Relaxed structures from a DFT study of the gas-phase ligand exchange HfF4 + BCl3 → HfClF3 + BCl2F

They can include metastable forms and fragments. Learned potentials proposed many of the starting structures.

An intermediate (1 B, 3 Cl, 4 F and 1 Hf atoms, singlet), relaxed in ωB97X-D3(BJ):
9
pbc="F F F"
Hf -1.068 0.084 0.57
F -0.843 0.149 2.449
F -2.249 1.508 0.182
F -2.11 -1.477 0.316
F 0.911 -1.08 0.284
Cl 2.938 -0.444 -1.404
B 1.361 -0.135 -0.704
Cl -0.106 -0.121 -1.918
Cl 1.167 1.515 0.225
